Simulation summary

Task: estimate the PBEsol + spin-orbit coupling + Landauer transport result for the (31-42) twin boundary in hcp Re (remark: the same calculation in r2SCAN missed its lab check).
Answer: resistance–area product (RA) 1.86 fΩ m², R̄ 64.2 % and Landauer conductance per unit area 0.3443 ×10¹⁵ S/m²

Q: What does LAK + Landauer transport give for the Σ7 (0001) twist grain boundary in hcp Zr (remark: the same calculation in r2SCAN missed its lab check; may include another fault beside the boundary)?
A: The resistance–area product (RA) is 2.33 fΩ m², the R̄ is 56.6 % and the Landauer conductance per unit area is 0.2426 ×10¹⁵ S/m².

Q: What does PBEsol + Landauer transport give for the interface between two C11b MoSi2(110) slabs with an interlayer of 7.1 B atoms per nm² (layers listed bottom to top, close-packed directions aligned) (remark: the same calculation in r2SCAN missed its lab check on sharp joins of pure metals; an idealized interface; sensitive to the cell, as the crystal has few channels; a lower structure may exist)?
A: The resistance–area product (RA) is 3.04 fΩ m², the R̄ is 26.9 % and the Landauer conductance per unit area is 0.08865 ×10¹⁵ S/m².

Task: estimate the PBEsol + spin-orbit coupling + Landauer transport result for the bcc Mo(110) / Hf-terminated CuAl2-type Hf2Si(110) junction (listed bottom to top, 10:3 surface-cell match, strain ≤ 1%, close-packed rows parallel) (remark: the same calculation in r2SCAN missed its lab check on sharp joins of pure metals; an idealized interface; a lower structure may exist).
Answer: resistance–area product (RA) 4.34 fΩ m², mean probability of electron backscattering into the lower Mo for incidence from that side 86.7 %, mean R for electrons entering the interface from the upper Hf2Si 47.0 % and Landauer conductance per unit area 0.1539 ×10¹⁵ S/m²

Task: estimate the r2SCAN + Landauer transport result for the Σ51 (117)[1-10] symmetric tilt grain boundary in rock-salt TiC (remark: this method missed its lab check on pure metals' clean boundaries).
Answer: resistance–area product (RA) 12.0 fΩ m², R̄ 78.7 % and Landauer conductance per unit area 0.06583 ×10¹⁵ S/m²

Q: What does r2SCAN + Landauer transport give for the asymmetric 25° grain boundary (-2 2 0 5)/(-1 1 0 1) in hcp Ru (remark: this method missed its lab check)?
A: The resistance–area product (RA) is 0.639 fΩ m², the 1 − T̄ for electrons incident from the (-2 2 0 5) grain (T̄ = mean transmission probability) is 53.4 %, the 1 − T̄ for electrons incident from the (-1 1 0 1) grain (T̄ = mean transmission probability) is 50.2 % and the Landauer conductance per unit area is 0.8112 ×10¹⁵ S/m².

Task: estimate the LAK + Landauer transport result for the interface of fcc Cu(111) with overlying CsCl-type ScAl(110) (stack order bottom → top, 20:7 coincidence-lattice match, strained by at most 0.9%, twist angle 6° between consecutive crystals' close-packed rows) (remark: the same calculation in r2SCAN missed its lab check on sharp joins of pure metals; an idealized interface).
Answer: resistance–area product (RA) 2.89 fΩ m², mean probability of electron backscattering into the lower Cu for incidence from that side 80.7 %, mean R for electrons entering the interface from the upper ScAl 43.4 % and Landauer conductance per unit area 0.2148 ×10¹⁵ S/m²

Q: What does PBEsol + Landauer transport give for the asymmetric 41.0° grain boundary (1 -11 7)/(3 -3 1) (Σ57) in fluorite CoSi2 (remark: the same calculation in r2SCAN missed its lab check on pure metals' clean boundaries; a form of nearly equal energy has another resistance)?
A: The resistance–area product (RA) is 2.23 fΩ m², the 1 − T̄ for electrons incident from the (1 -11 7) grain (T̄ = mean transmission probability) is 64.1 %, the 1 − T̄ for electrons incident from the (3 -3 1) grain (T̄ = mean transmission probability) is 64.6 % and the Landauer conductance per unit area is 0.2885 ×10¹⁵ S/m².

Q: What does LAK + Landauer transport give for the Σ9 (114)/[1-10] symmetrical tilt grain boundary of fcc copper (remark: the same calculation in r2SCAN missed its lab check; a lower structure may exist)?
A: The resistance–area product (RA) is 0.122 fΩ m², the R̄ is 12.2 % and the Landauer conductance per unit area is 0.9927 ×10¹⁵ S/m².

Task: estimate the PBEsol + Landauer transport result for the hcp Ru(0001) / Pmmn Cu3Al(100) junction (listed bottom to top, 4:1 surface-cell match, strain ≤ 2.6%, close-packed rows parallel) (remark: the same calculation in r2SCAN missed its lab check on sharp joins of pure metals; an idealized interface).
Answer: resistance–area product (RA) 1.31 fΩ m², mean probability of electron backscattering into the lower Ru for incidence from that side 72.1 %, mean R for electrons entering the interface from the upper Cu3Al 53.1 % and Landauer conductance per unit area 0.4778 ×10¹⁵ S/m²

Q: What does r2SCAN + Landauer transport give for the Σ33 (714)[11-2] symmetric tilt grain boundary in CsCl-type IrAl (remark: this method missed its lab check on pure metals' clean boundaries; may not be converged)?
A: The resistance–area product (RA) is 7.55 fΩ m², the R̄ is 70.1 % and the Landauer conductance per unit area is 0.09296 ×10¹⁵ S/m².

Q: What does r2SCAN + Landauer transport give for the asymmetric 38.8° grain boundary (-8 -11 10)/(16 -5 -2) (Σ95) in CsCl-type NiAl (remark: this method missed its lab check on pure metals' clean boundaries; a form of nearly equal energy has another resistance)?
A: The resistance–area product (RA) is 0.894 fΩ m², the 1 − T̄ for electrons incident from the (-8 -11 10) grain (T̄ = mean transmission probability) is 49.8 %, the 1 − T̄ for electrons incident from the (16 -5 -2) grain (T̄ = mean transmission probability) is 46.1 % and the Landauer conductance per unit area is 0.5368 ×10¹⁵ S/m².

Q: What does LAK + Landauer transport give for the (312) twin boundary in θ-CuAl2 (remark: the same calculation in r2SCAN missed its lab check on pure metals' clean boundaries; may include another fault beside the boundary)?
A: The resistance–area product (RA) is 0.797 fΩ m², the R̄ is 42.8 % and the Landauer conductance per unit area is 0.5372 ×10¹⁵ S/m².

Q: What does r2SCAN + Landauer transport give for the interface between bcc Ta(110) and hcp Ru(0001) (mean of 3 small samples, listed from the bottom up, matched at 9:11 surface cells, strained by up to 0.1%, each crystal's close-packed rows turned from the last one's by 5°, with about 25% of the atoms exchanged at random between the two interfacial planes) (remark: this method missed its lab check on sharp joins of pure metals; the mixing is imposed, and needn't be stable)?
A: The resistance–area product (RA) is 0.797 fΩ m².

Task: estimate the PBEsol + Landauer transport result for the face-centred cubic Ir(111) / N / face-centred cubic Ir(111) stack with N at 3.5 × 10¹⁴ cm⁻² (lower layer first, close-packed directions parallel, aligned electrodes) (remark: the same calculation in r2SCAN missed its lab check on sharp joins of pure metals; an idealized interface).
Answer: resistance–area product (RA) 0.256 fΩ m², R̄ 32.7 % and Landauer conductance per unit area 1.276 ×10¹⁵ S/m²

Q: What does r2SCAN + Landauer transport give for the asymmetric 50.1° grain boundary (2 -3 0)/(-2 8 -7) (Σ39) in L12 Ni3Si (remark: this method missed its lab check on pure metals' clean boundaries)?
A: The resistance–area product (RA) is 8.03 fΩ m², the 1 − T̄ for electrons incident from the (2 -3 0) grain (T̄ = mean transmission probability) is 71.6 %, the 1 − T̄ for electrons incident from the (-2 8 -7) grain (T̄ = mean transmission probability) is 71.9 % and the Landauer conductance per unit area is 0.08930 ×10¹⁵ S/m².